Computed values

crystal & case & method & remark & ⁶⁷Zn quadrupole coupling constant (C_Q) [MHz] \\
\hline
glassy InGaZnO₄ & Zn atom (bonded to 4 O; 3.99 Å from the defect) at interstitial H (charge +1; as a hydroxyl; nearest metals Ga at 2.5 Å, In at 2.6 Å, In at 2.7 Å, In at 2.9 Å and Ga at 2.9 Å) & HSE06 on r2SCAN geometries & such values missed their lab check; a learned potential made the glass; includes a lasting rearrangement of the glass & 13.8 \\